Computed values

r²SCAN ΔSCF on HSE06 geometries gives a Ga atom (bonded to 3 N at 1.95 to 2.02 Å; 1.8 Å from the defect's centre; 4.0 Å into the Al0.25Ga0.75N from the interface at the N face (000-1) of Al0.25Ga0.75N) at an N vacancy (charge -1; 3.3 Å into the Al0.25Ga0.75N from the interface at the N face (000-1) of Al0.25Ga0.75N) in a stack of Si₃N₄/Al₀.₂₅Ga₀.₇₅N (polar faces) (remark: atoms' shifts narrowly missed their lab check; one small model of the interface) a Ga 2p binding energy shift with respect to the same atom without the defect of -0.46 eV.
RPBE//rev-vdW-DF2 predicts that the surface reaction CoI(ads) → Co(ads) + I(ads) on Co(0001) has an energy barrier for the surface reaction from the adsorbed initial state of 0.08 eV.
rev-vdW-DF2 predicts that an ordered monolayer of the alcohol C18H38O (R-OH → RO* + ½ H2, R = octadecyl) on bare Ir(111) (4.49 molecules per nm², 2 per cell) (remark: not checked against measurements) has a work function of the bare surface of 5.79 eV.
r²SCAN+rVV10//rev-vdW-DF2 gives the reaction Al(MeCp)(CH3)2* → Al(CH3)2* + (MeCp)* on Al-terminated D023-ZrAl3(110) (remark: this method puts whole depositions too far uphill) a surface reaction energy ΔE, each adsorbate in its own cell of -0.17 eV.
ωB97M-V//r²SCAN+rVV10 predicts that SiH₂Cl₂ on AlN(10-10) with each top-layer Al capped by one F and each top-layer N by one H (coverage 1.08 per nm², reacted: split into SiH2FCl (with F from the surface, unbound) and Cl (on Al), 1 Si-Cl bond opened) (remark: not checked against measurements; other products may be lower) has a reactive adsorption energy from the gas (negative if exothermic) of -0.78 eV.
PBEsol on HSE06 geometries gives a Fe-for-Si substitution in zinc-blende SiGe (an ordered alloy, charge -2, spin 2, about Td symmetry, nucleus: Ge with 4 Si at 2.40 Å, 8.21 Å from the atom with the most spin, mean of 24 alike) (remark: a mean over unlike nuclei or directions; the isotropic part lacks core polarization) an isotropic hyperfine coupling A_iso of the ⁷³Ge nucleus of 0.31 MHz and a uniaxial part (A∥ − A_iso)/2 of the Ge-73 hyperfine tensor of -0.01 MHz.
HSE06 gives Ge on Zn's site in zinc-blende ZnS (space group F-43m) (net spin 0 μB at charge +2 and 1 μB at charge +1) (remark: such barriers missed their lab check, and real ones can be far lower) a non-radiative electron-capture barrier by Marcus theory, starting from charge state +2 of 0.25 eV, a classical barrier to hole trapping by the defect in charge state +1, from configuration-coordinate curves of 0.29 eV and a Marcus barrier for valence-band hole capture by the +1 charge state of 0.22 eV.
HSE06 predicts that a defect pair of a Si-on-Hf antisite and a P-for-Si substitution in hafnon (hafnium orthosilicate) (charge 0, spin 1/2, about C1 symmetry, nucleus: Hf with 8 O at 2.11 to 2.26 Å, 6.21 Å from the atom with the most spin) has a spin density integrated over the atom's Voronoi cell of 0.001 electrons and an atomic d spin population ρ_d (PAW sphere) of 0.001 electrons.